- Lu2 Rh2 Sb1 [#71], constrained to the La2Rh2Sb lattice: r2SCAN+SOC density of electronic states g(E) within roughly 0.2 eV on either side of the Fermi level 0.457 states/eV per atom
- CsHO [Cmc21], +3% biaxial strain in the (001) plane: GW (G₀W₀@PBE) computed min. direct gap 5.774 eV
- Ga4 Mn1 Re3 Si4 [#107], [110] axis strained uniaxially by +3%: r2SCAN (remark: without LO-TO splitting) maximum zone-center phonon frequency (no LO-TO splitting) 446 cm^-1
- In2 Ni3 Se2 [#166]: r2SCAN+rVV10 V/N 16.8 Å^3/atom
- Cs3 Cu2 P2 Rb1 [#6]: vdW-DF2 V/N 35.0 Å^3/atom
- ScPtCoIn [F-43m]: r2SCAN mass per unit volume 10.37 g cm⁻³, average nearest-neighbor distance ⟨dNN⟩ 2.782 Å, a-axis lattice constant 6.424 Å, average of the 8 shortest interatomic distances from the Pt site 2.782 Å
- Na2TiCl6 [P-3m1]: MGGAC computed min. direct gap 2.606 eV
- Cd1 Pb2 S2 Se1 [#164]: LDA (VWN) effective mass of electrons 0.24 m₀
- BaMg2S3 [P-3m1]: OFR2 V/N 21.4 Å^3/atom
- Nb1 Si1 Ta2 [#40], ε_biax = -1% in the (010) plane: r2SCAN+rVV10 V/N 16.3 Å^3/atom
- Cu2 Ir1 Zn1 [#123]: BEEF-vdW computed band gap Eg 0.00 eV
- Mo4 S3 Se1 Te4 [#156], ε_biax = -1.6% in the (0001) plane: rVV10 (remark: without LO-TO splitting) maximum zone-center phonon frequency (no LO-TO splitting) 414 cm^-1